{"compound": "Al4Ga2N3As3", "space_group": "P3m1, no. 156", "system": "+1.6% uniaxial strain along [1-100], other dimensions held", "method": "DFT-PBEsol", "density of states within about 0.4 eV of the Fermi level [states/eV per atom]": 0.102, "energy relative to the unstrained cell [meV/atom]": 1.813, "uniaxial stress, positive in tension [GPa]": 2.287}
{"compound": "simple hexagonal elemental silicon", "space_group": "P6/mmm, no. 191", "system": "started as Cmcm", "method": "r²SCAN+D4", "density of states within about 0.4 eV of the Fermi level [states/eV per atom]": 0.364, "energy relative to the P6/mmm structure [meV/atom]": 2.30}
{"compound": "NiSr2O2Br2", "space_group": "I4/mmm, no. 139", "system": "spins alternating (110) planes", "method": "r²SCAN+D3(BJ)", "density of states within about 0.4 eV of the Fermi level [states/eV per atom]": 0.345, "largest spin moment on one atom [μB]": 0.772}
{"compound": "PtFe3Zr8", "space_group": "C222, no. 21", "system": "+2.4% shear strain between [001] and [010]", "method": "DFT (LDA)", "density of states within about 0.4 eV of the Fermi level [states/eV per atom]": 1.107}
{"compound": "Cu2CoMnTe4", "space_group": "P-42m, no. 111", "method": "DFT-PBEsol", "density of states within about 0.4 eV of the Fermi level [states/eV per atom]": 0.611, "largest spin moment on one atom [μB]": 2.938}
{"compound": "WNb2Hf2C5", "space_group": "R3m, no. 160", "system": "R3m order with 30% unlike pairs", "method": "DFT-PBEsol", "density of states within about 0.4 eV of the Fermi level [states/eV per atom]": 0.292, "energy relative to the R3m order with 20% unlike pairs [meV/atom]": -10.99}
{"compound": "CuSn2Zn3O6", "space_group": "P4mm", "method": "HSE06+D3(BJ)", "remark": "doubtful: a missing or small moment may come from starting with too little spin, or none", "density of states within about 0.4 eV of the Fermi level [states/eV per atom]": 0.172}
{"compound": "Ag2ZnSnS4 (AZTS)", "space_group": "P-42m, no. 111", "system": "P-42m order with 33% unlike pairs", "method": "DFT (r2SCAN)", "density of states within about 0.4 eV of the Fermi level [states/eV per atom]": 0.476, "energy relative to the P-42c order [meV/atom]": 204.9}
{"compound": "NbTiCr2N4", "space_group": "P2/m, no. 10", "system": "spins parallel", "method": "DFT (LDA)", "density of states within about 0.4 eV of the Fermi level [states/eV per atom]": 0.528, "spin polarisation near the Fermi level [%]": 2.73, "largest spin moment on one atom [μB]": 1.852}
{"compound": "La8Sb3As2S3", "space_group": "C2/m", "system": "+0.5% uniaxial strain along [001]", "method": "DFT-PBEsol", "density of states within about 0.4 eV of the Fermi level [states/eV per atom]": 0.383, "energy relative to the unstrained cell [meV/atom]": 0.173, "uniaxial stress, positive in tension [GPa]": 0.387}
{"compound": "Al9V2Sr", "space_group": "P6/mmm, no. 191", "method": "PBEsol+SOC", "density of states within about 0.4 eV of the Fermi level [states/eV per atom]": 0.504}
{"compound": "AlCu4", "space_group": "P2_13, no. 198", "method": "DFT (LDA)", "remark": "doubtful", "density of states within about 0.4 eV of the Fermi level [states/eV per atom]": 0.308}